## Hg₃S₂SeTeZn (Cm, No. 8)
DFT (r2SCAN) results
highest zone-center phonon frequency of the computed cell: 274.1 cm-1
E_mix (ref. Hg₃ZnS₃Te and Hg₃ZnSe₃Te, both R3m): 2.553 meV per atom

## AsIn₅N₂P₂ (R3m, No. 160), +1.6% isotropic strain within the (0001) plane
PET-MAD-S 1.6 (machine-learned potential) results
wavenumber of the lowest-lying optical phonon at the Brillouin zone centre (negative if imaginary): 34.72 cm-1

## Al₂Mo₅Pt (P4̄m2, No. 115)
SevenNet-0 (machine-learned potential) results
mean atomic volume: 15 Å3/atom

## K2NiF4-type F₄MgRb₂
DFT (r2SCAN) results
formation energy: -3.4 eV/atom

## Cd₈S₆SeTe (Pm, No. 6)
DFT (LDA) results
formation energy: -0.6 eV/atom

## GaIn₅P₂Sb₄ (Cm, No. 8)
DFT (r2SCAN) results
highest zone-center phonon frequency of the computed cell: 313.2 cm-1

## KCaBr3 (Cmcm), -2.25% biaxial strain in the (001) plane, other dimensions held
hybrid DFT (HSE06) results
calculated minimum direct band gap: 5.790 eV
energy relative to the unstrained structure: 4.645 meV per atom
mean in-plane stress σ∥ (positive = tensile): -1.058 GPa

## CuSi (Immm, No. 71), pressurized to 5 GPa
DFT (r2SCAN) results
DOS near EF (about ±0.2 eV): 0.236 states/eV per atom
average band velocity magnitude at EF: 8.518 10⁵ m/s

## OsO4 (I-42m), at 6 GPa
PET-OMat-S+D3(BJ) (machine-learned potential) results
wavenumber of the lowest-lying optical phonon at the Brillouin zone centre (negative if imaginary): 165.9 cm-1

## HfPd₂ (Fddd, No. 70)
DFT (r2SCAN) results
EPC constant λ: 0.114
electron mean free path at 300 K: 23.69 nm

## Al₂Cu₂Pt (Cm, No. 8)
EAM (force field) results
mean atomic volume: 14 Å3/atom

## HfRu₂Ti (Fm3̄m, No. 225), +2.4% isotropic strain within the (001) plane
SevenNet-0 (machine-learned potential) results
mean atomic volume: 16 Å3/atom

## AgGaSe₄Si (I4̄, No. 82)
PET-OMAD-S (machine-learned potential) results
remark: without LO-TO splitting
highest-frequency Γ mode without LO–TO splitting: 412 cm-1

## Au₂GeMnS₄ (I4̄, No. 82)
DFT (PBEsol) results
formation energy: -0.2 eV/atom

## AsBi₃Ga₄ (R3m, No. 160)
optPBE-vdW results
formation energy: 0.0 eV/atom

## SnGe (P63mc), +0.5% uniaxial strain along [0001]
HSEsol results
calculated VBM–CBM gap: 0.0 eV

## KN₂P (Fd3̄m, No. 227), at the lattice parameters of RbPN₂
DFT (PBEsol) results
remark: without LO-TO splitting
highest-frequency Γ mode without LO–TO splitting: 1277 cm-1

## In2GaSbAs2 (I-4m2)
TASK results
calculated minimum direct band gap: 0.334 eV

## GeO₄Si (Cmmm, No. 65), -0.8% isotropic strain within the (010) plane
rigid-ion Morse (force field) results
mean atomic volume: 9 Å3/atom

## Bi₃KMg₄ (P4/mmm, No. 123)
DFT (r2SCAN) results
wavenumber of the lowest-lying optical phonon at the Brillouin zone centre (negative if imaginary): 41.70 cm-1
mean phonon thermal conductivity κph at a temperature of 300 K: 1.427 W/mK
phonon thermal conductivity perpendicular to the c-axis at 300 K: 1.932 W/mK
lattice thermal conductivity parallel to c (300 K): 0.416 W/mK
orientation-averaged phonon thermal conductivity at 300 K for isotopically pure material: 1.473 W/mK

## Ag₂CoSn (P6₃/mmc, No. 194), at the lattice parameters of Mg₂CoSn
DFT (PBEsol) results
magnetization M: 0.2 μ_B/atom

## Ge₅S₅SnTe (P3m1, No. 156), -3.6% isotropic strain within the (0001) plane
DFT (LDA) results
remark: doubtful
energy relative to the unstrained structure: 8.652 meV per atom

## Ta₂Si (ditantalum silicide) (I4/mcm, No. 140), +1.2% isotropic strain within the (110) plane
DFT (PBEsol) results
mean atomic volume: 16 Å3/atom

## AsI₂Mg₄P (P2/m, No. 10)
hybrid DFT (HSE06) results
remark: doubtful
electron band mass: 0.26 m_e